Simulation summary

Q: What does RPBE//PBE0-D3(BJ) give for the gas-phase reaction CH3CH(CH3)CH3 → CH3C(CH2)CH3 + H2 (remark: not checked against measurements)?
A: The enthalpy of reaction at 298 K is 97.9 kJ/mol.

Q: What does CCSD(T)//ωB97X-D3(BJ) give for the gas-phase abstraction reaction of ZnCl2 with SiH3 to give ZnCl and SiH3Cl?
A: The ΔH_rxn at 298 K is -13.4 kJ/mol.

Q: What does rev-vdW-DF2//PBE0-D3(BJ) give for the gas-phase reaction NbOCl3 → NbOCl2 + Cl (remark: not checked against measurements)?
A: The enthalpy of reaction at 298 K is 455.3 kJ/mol.

Q: What does ωB97M(2)//PBE0-D3(BJ) give for the gas-phase reaction Hf(CH3O)(MeCp)2(CH3) → Hf(MeCp)2(CH3) + CH3O (remark: not checked against measurements)?
A: The enthalpy of reaction at 298 K is 451.3 kJ/mol.